Relaxed structures from a DFT study of B on N's site next to Mg on B's site in BN (P63/mmc); at the measured lattice

They can include metastable forms, forms that only their symmetry keeps from distorting, and reference structures, such as a clean host or a free molecule. Many lattices were held, and may come from another functional. Learned potentials proposed many of the starting structures, and made any amorphous part.

A supercell with the defect (84 B, 1 Mg and 83 N atoms, charge +3), relaxed in r2SCAN:
168
Lattice="-8.764 6.5056 -6.661 -8.764 6.5056 6.661 8.764 6.5056 -6.661" pbc="T T T"
N -0.097 11.611 -11.761
B -1.315 12.397 -11.726
N -1.269 13.798 -11.682
Mg -2.501 10.46 -10.529
N -2.505 10.101 -8.451
B -6.274 9.369 -8.336
B -3.785 9.355 -8.326
B -1.225 9.355 -8.325
B 1.264 9.369 -8.336
B 3.759 9.376 -8.338
N -5.011 10.096 -8.339
N 0.001 10.096 -8.34
N 2.506 10.096 -8.346
B -5.018 11.545 -8.316
B 0.009 11.545 -8.317
B -2.505 11.576 -8.261
N -6.259 12.265 -8.34
N -3.757 12.268 -8.303
N -1.253 12.268 -8.304
B -6.255 13.711 -8.337
B -3.757 13.727 -8.311
B -1.252 13.727 -8.311
N -5.008 14.437 -8.333
N -2.505 14.438 -8.32
B -5.006 15.884 -8.336
N -6.263 16.603 -8.335
N -10.046 15.939 -5.374
B -10.009 14.454 -5.155
B -8.768 16.673 -5.242
N 3.857 5.105 -5.097
B 5.076 5.891 -5.064
B -7.51 14.507 -5.062
N -7.537 15.961 -5.111
N -6.295 5.113 -5.022
N -3.764 5.113 -4.993
N -1.239 5.113 -4.993
N 1.292 5.113 -5.021
B -7.543 5.838 -5.03
B -5.02 5.833 -4.997
B -2.502 5.832 -4.987
B 0.017 5.833 -4.997
B 2.54 5.838 -5.028
N -7.529 7.272 -4.999
N -5.014 7.276 -4.982
N -2.502 7.278 -4.975
N 0.011 7.277 -4.982
N 2.526 7.272 -4.998
N 5.03 7.292 -5.021
B -8.759 8.013 -5.002
B -6.261 7.999 -4.984
B -3.756 7.999 -4.974
B -1.247 7.999 -4.974
B 1.258 7.999 -4.984
B 3.756 8.013 -5.002
B 6.262 8.045 -5.002
N -8.763 9.447 -4.985
N -6.261 9.443 -4.975
N -3.755 9.447 -4.967
N -1.248 9.447 -4.967
N 1.258 9.443 -4.975
N 3.759 9.447 -4.986
B -10.007 10.174 -4.984
B -7.507 10.17 -4.979
B -5.008 10.171 -4.969
B -2.501 10.172 -4.967
B 0.005 10.171 -4.969
B 2.504 10.17 -4.979
N -10.011 11.613 -4.993
N -7.51 11.615 -4.981
N -5.008 11.618 -4.969
N -2.502 11.619 -4.968
N 0.005 11.618 -4.969
B -8.758 12.327 -4.999
B -6.259 12.342 -4.985
B -3.756 12.345 -4.972
B -1.247 12.345 -4.971
N -8.765 13.782 -5.046
N -6.266 13.791 -5.01
N -3.757 13.79 -4.98
N -1.246 13.79 -4.98
B -5.009 14.514 -4.999
B -2.502 14.514 -4.982
N -5.02 15.96 -5.005
B -6.269 16.681 -5.039
B -2.504 2.876 -1.665
B -0.005 2.87 -1.676
N -3.756 3.594 -1.678
N -1.253 3.594 -1.677
N 1.249 3.591 -1.685
B -6.26 5.035 -1.688
B -3.759 5.037 -1.686
B -1.251 5.037 -1.686
B 1.251 5.035 -1.688
N -7.514 5.76 -1.679
N -5.01 5.761 -1.691
N -2.505 5.765 -1.672
N 0.001 5.761 -1.691
B -7.518 7.206 -1.676
B -5.022 7.197 -1.67
B 0.012 7.197 -1.67
N -8.766 7.931 -1.672
N -6.263 7.929 -1.674
N 1.253 7.928 -1.674
B -11.268 9.383 -1.666
B -8.767 9.378 -1.674
B -6.274 9.369 -1.656
B 1.264 9.368 -1.656
N -12.521 10.1 -1.674
N -10.016 10.101 -1.674
N -7.511 10.098 -1.674
B -15.027 11.542 -1.662
B -12.523 11.543 -1.671
B -10.015 11.544 -1.671
B -7.511 11.542 -1.662
N -13.778 12.265 -1.671
N -11.269 12.268 -1.673
N -8.76 12.266 -1.67
B -13.784 13.705 -1.665
B -11.269 13.703 -1.664
B -8.754 13.704 -1.665
B -6.254 13.712 -1.653
N -15.03 14.433 -1.671
N -12.524 14.433 -1.67
N -10.014 14.433 -1.67
N -7.507 14.432 -1.671
N -5.004 14.433 -1.652
B -2.505 7.194 -1.62
N -3.758 7.931 -1.59
N -1.251 7.931 -1.591
N -5.006 10.096 -1.564
N -0.004 10.096 -1.564
B -5.014 11.548 -1.562
B 0.005 11.548 -1.561
N -6.253 12.263 -1.632
B -3.754 13.723 -1.604
B -1.255 13.723 -1.603
N -2.504 14.435 -1.619
B -3.812 9.341 -1.451
B -1.198 9.342 -1.452
N -3.75 12.261 -1.491
N -1.259 12.261 -1.49
B -2.505 11.596 -1.347
N -2.505 10.068 -0.989
B -2.503 9.771 0.537
N -3.722 9.433 1.289
B -5 10.167 1.42
B -3.758 7.948 1.507
B -2.502 5.805 1.641
N -5.003 7.276 1.615
N -2.502 7.258 1.553
B -6.257 8.002 1.599
N -6.23 9.455 1.551
B -7.499 10.176 1.623
N -2.502 2.957 1.677
B -3.76 3.668 1.677
N -6.257 5.11 1.68
N -3.756 5.108 1.668
B -7.508 5.836 1.676
B -5.009 5.822 1.662
N -7.502 7.285 1.651
B -8.758 8.009 1.662
N -11.266 9.453 1.673
N -8.747 9.455 1.656
B -12.522 10.174 1.667
B -10.009 10.174 1.667
N -7.521 5.758 5.029
B -7.519 7.207 5.008
N -8.77 7.927 5.01
